BaPbTi2O6 [No. 160] was studied in PBE, where its ⟨ε_∞⟩ equals 6.383, its n_∞ (orientational average) equals 2.526 and its n_e − n_o equals -0.193.
Sr3ZrTi2O9 [No. 164] was studied in PBEsol, where its ⟨ε_∞⟩ equals 5.645, its n_∞ (orientational average) equals 2.376 and its n_e − n_o equals -0.004.